First-principles data

TaZrTiSe<sub>6</sub> [P3m1, trigonal], biaxially strained by -0.75% in the (0001) plane
functional: rVV10
frequency of the lowest Γ-point optical mode (negative values denote imaginary frequencies): 21.34 cm-1